Computed values

With CCSD(T) with measured sublimation enthalpies and rev-vdW-DF2's formation energy of the solid, we obtain for the reaction Ti(N(CH3)2)2Cl2(g) + Si2Cl6(g) + 3 H2(g) → TiSi2(s) + 2 CH3NCH2(g) + 8 HCl(g) a 298 K reaction enthalpy of 7.98 eV. With binary-encounter-Bethe (BEB) theory on Hartree-Fock orbitals with an ωB97M-V threshold, we obtain for gaseous AlH(NEtMe2) (name: (ethyldimethylamine)hydridoaluminium) (remark: not checked against measurements) a maximum total electron-impact ionization cross section of 17.2 Å² and an electron ionization (EI) cross-section peak energy of 66 eV. With transition-state theory on r²SCAN+rVV10, we obtain for the reaction Si-C + H2S → Si-SH + H-C of one molecule with one Si-C bond in amorphous SiCN:H with a hydrogen content of 39 at.% (simulation cell Si36N22C28H54) (at one 1.84 Å bond picked as typical, with the attacked Si bonded to 2 N and 2 C, and the leaving C to 2 H and 2 Si at angles of 106°, 113° and 114° to the bond) (remark: not checked against measurements; the glass is a bond-switching model; no tunnelling or back reaction) a pre-exponential factor including the ZPE term at 900 °C (log10 of the value in s⁻¹) of 13.1. Calculations on the reaction Si-O + HF → Si-F + H-O of one molecule with one Si-O bond in amorphous SiO_x (x = 1.75) in a supercell of composition Si40O70 (mean over 3 typical bonds) with PBE0-D3(BJ) on r²SCAN+rVV10 geometries (remark: barely checked against measurements; the glass is a bond-switching model; probably about 0.2 eV too low, to judge by coupled cluster on molecules; at some sites the attacked bond doesn't fully break; at some sites a higher saddle may lie on the way) yield an E_TS (vs. free gas + empty glass) of 1.17 eV and a ΔE‡ relative to the molecule's lowest minimum beside the bond of 1.51 eV. Calculations on SiH4 adsorbed on dried amorphous SiO2 surface exposing strained Si sites (free OH density 1.4 nm⁻²) (1.45 nm² cell, gas at 10 Pa) with transition-state theory on r²SCAN+rVV10 (remark: not checked against measurements; one patch of a glass that a learned potential made; the slab has a lower form) yield a log10 θ_eq of the intact molecule at 250 °C, neglecting reactions of -7.5. With PBE0-D3(BJ)//ωB97X-D3(BJ), we obtain for dissociative electron ionisation of an isolated GeCl2I2 molecule into GeCl2I⁺, atomic iodine and 2 outgoing electrons (remark: not checked against measurements) a 0 K thermochemical limit for the reaction of 10.60 eV. Calculations on a surface O atom (bonded to H and 2 Al; donating an H bond to O; 2.4 Å below the adsorbate-free surface's top heavy atom) beside adsorbed atomic O on amorphous Al2O3 with 7.2 OH per nm² (coverage 0.90 per nm²) with r²SCAN ΔSCF on r²SCAN+rVV10 geometries (remark: one small patch, and a learned potential made the glass; the surface is metastable, as it has a lower form; at best metastable, as a reacted form is lower; a bond of the surface opens) yield a binding energy E_b of the oxygen 1s level with respect to the vacuum level of the surface without adsorbates (calibrated to one measured line) of 537.67 eV, a ΔE_B(O 1s) relative to the substrate line of 1.64 eV, an O 1s core-level shift excluding final-state screening, relative to the same line of the substrate of 1.08 eV and a ΔBE_final(O 1s) vs. substrate peak of 0.56 eV. With DFT (r2SCAN), we obtain for an H atom (of a hydroxyl; nearest O at 0.970 and 2.29 Å; its O has Zn at 2.09 Å (which has 4 O), In at 2.11 Å (5 O), In at 2.27 Å (5 O)) at an O vacancy holding two H (charge +2; as one H on metal and a hydroxyl; the missing O was bonded to 1 In, 1 Ga and 1 Zn; nearest metals Zn at 1.9 Å, In at 2.1 Å, Ga at 2.7 Å, Zn at 3.4 Å and Zn at 3.4 Å) in amorphous InGaZnO4 of low density (5.53 g/cm³) (remark: such values missed their lab check, which had only other elements; a learned potential made the glass) a ²H QCC (C_Q) of 0.286 MHz and an asymmetry η_Q of the quadrupole coupling tensor of 0.04. Calculations on the gas-phase reaction CH3CH(CH3)NH2 → CH3CHCH2 + NH3 with CCSD(T)//PBE0-D3(BJ) (remark: not checked against measurements) yield a molar reaction enthalpy at 298 K of 60.0 kJ/mol. With ωB97M-V//ωB97X-D3(BJ), we obtain for the gas-phase dissociation CF3CHFCHF2⁻ (much stretched) → CHF2CHF⁻ (as loosely held pieces) + CF3 (parent molecule: 1,1,1,2,3,3-hexafluoropropane) (remark: not checked against measurements) an energy of dissociation at 0 K of 2.27 eV. With CCSD(T)//ωB97X-D3(BJ), we obtain for the gas-phase ion-pair dissociation e⁻ + AsHI → AsH⁺ + I⁻ + e⁻ (remark: not checked against measurements) a 0 K thermochemical limit for the reaction of 8.55 eV. With PBEsol ΔSCF on r²SCAN+rVV10 geometries, we obtain for an S atom (in CH4O2S, which has no bond to the surface; bonded to 2 O and C) of reacted MeSO3H (split into CH4O2S (with no bond to the surface) and O (on Si)) on Si(100)-(2×1) with every dimer capped by one OH and one H, the OH groups aligned on one side of the row (coverage 0.85 per nm²) (remark: not checked against measurements; other products may be lower) a S 2p3/2 core-level shift (CLS) referenced to S with 3 O and one C as bonded neighbors in the free methanesulfonic acid molecule of -3.99 eV. Calculations on the gas-phase dissociative ionization e⁻ + HfCpCl2 → HfCl2⁺ + Cp + 2 e⁻ with PBE0-D3(BJ)//ωB97X-D3(BJ) (remark: not checked against measurements) yield a 0 K thermochemical limit for the reaction of 12.09 eV. With a mean-field microkinetic model on r²SCAN+rVV10//rev-vdW-DF2 (worse than guessing on published processes), we obtain for thermal ALD of RhAl on Al/Rh-terminated RhAl(110) from [RhCl(PF3)2]2, then Al(CH3)2Cl, then H2 (doses: 10 Pa for 2 s then 100 Pa for 10 s then 100 Pa for 10 s, with 5 s purges) (remark: this model missed its lab check; growth from the precursor alone may be false; self-limited growth) a net areal density of Al atoms added per cycle at 300 °C of 20 atoms/nm² and a net areal density of Rh atoms added per cycle at 300 °C of 20 atoms/nm². Calculations on the reaction SiHF3* → SiF3* + H* on Si-terminated NiSi2(111) with RPBE//rev-vdW-DF2 (remark: not checked against measurements) yield a reaction energy for separately adsorbed reactants and products of -0.43 eV. With CCSD(T)//ωB97X-D3(BJ), we obtain for the gas-phase dissociative ionization e⁻ + AsMe2(SMe) → AsMe(SMe) + CH3⁺ + 2 e⁻ (remark: not checked against measurements) a 0 K thermochemical limit for the reaction of 12.38 eV. Calculations on a Si dangling bond (backed by two O and one Ge) near the interface of SiO2 on Ge(001) (1.1 Å into the amorphous SiO2 from interface 2, total charge +1, reaction: Si-H + H on an anion → bare Si + H2) with r²SCAN + transition-state theory with a kT/h prefactor (remark: one path at one site in one model; the bonds that change differ from those named; the reactants have a lower arrangement; the same calculation in HSE06 missed its lab check) yield an order of magnitude, log10(k/s⁻¹), of the forward rate with zero-point vibrational energy correction at 125 °C of 8.6 and an order of magnitude, log10(k/s⁻¹), of the forward rate with zero-point vibrational energy correction at 400 °C of 10.6. With rev-vdW-DF2, we obtain for the formation of AlI2* and CH3CH(CH3)O* from Al(CH3CH(CH3)O)I2* on the Al3Ti(110) surface terminated by aluminum (remark: this method missed its lab check) an activation barrier relative to the adsorbed reactant of 0.80 eV and an apparent activation energy relative to the gas-phase reactant of -2.13 eV. With LAK + Boltzmann transport with a constant mean free path, we obtain for IrIn3 [Pnma] (r2SCAN structure, axes c < a < b) (remark: not checked against measurements) a transverse orbital magnetoresistance Δρ/ρ at Bλ = 100 T nm (averaged over three axes) of 3.1 %, a transverse orbital magnetoresistance Δρ/ρ at Bλ = 1000 T nm (averaged over three axes) of 74 %, a longitudinal orbital MR (three-axis average, field × mean free path = 100 T nm) of 2.2 % and a longitudinal orbital MR (three-axis average, field × mean free path = 1000 T nm) of 38 %. With CCSD(T)//PBE0-D3(BJ), we obtain for the gas-phase reaction cyclo[C(CH3)(SiH3)CHCHCHCH] → cyclo[C(CH2)CHCHCHCH] + SiH4 (remark: not checked against measurements) a molar reaction enthalpy at 298 K of 107.6 kJ/mol. Calculations on a pair of substitutional silicon (replacing copper) and interstitial carbon atoms in Cu [No. 225] (108-site supercell, 4.04 Å apart, sharing 1 host neighbour, C beside 6 Cu) with RPBE on rescaled r²SCAN geometries (remark: not checked against measurements) yield an E_b (positive if bound) of 0.018 eV. With harmonic transition-state theory on rev-vdW-DF2, we obtain for the reaction Si2H6* + Br* → SiH3SiH2* + HBr* on Si-terminated hexagonal MoSi2(10-11) (remark: this method missed its lab check on barriers; a bond is so stretched that an adsorbate may be little more than its pieces) a 300 °C reverse rate constant per site at unit coverages, log10(k/s⁻¹) of 3.4. Calculations on perovskite-type SrTiO3 in which barium replaces 4 of the strontium atoms in 8 formula units (one quasi-random cell, (001) film clamped to the lattice of SrRuO3, space group P42mc, pseudocubic axes a ≤ b, single domain at 0 K and fixed strain) with DFT-PBEsol (remark: the same calculation in r2SCAN+rVV10 missed its lab check; for one orientation of the dopants; the cell is polar, so this may be a frozen ferroelectric's response; omits the quantum motion that keeps real SrTiO3 non-polar) yield a mean static dielectric constant ε_0 of 304, an out-of-plane static dielectric constant of 39.9, a static κ along the a axis of 436, a total (electronic + ionic) dielectric constant along b of 436 and a static dielectric constant along c of 39.9. Calculations on the electron-induced dipolar dissociation of gaseous PO2I into PO2⁻ and I⁺ with r²SCAN-D4//ωB97X-D3(BJ) (remark: not checked against measurements) yield a 0 K thermochemical limit for the reaction of 9.46 eV.